First-principles data

Formula; Functional; ρ [g/cm^3]; Mean distance to the closest neighbouring atom [Å]; Cell parameter a [Å]; Average distance from the Pb site to its 12 nearest neighbors [Å]; measured
A15 Nb3Pb; PBEsol; 10.82; 2.730; 5.303; 2.965; a = 5.27 Å (Cr3Si type)